Calculated properties

HSE06 hybrid DFT gives InGa5P5Sb (P3m1) (+1.2% biaxial strain in the (0001) plane) a calculated energy gap of 0.4 eV.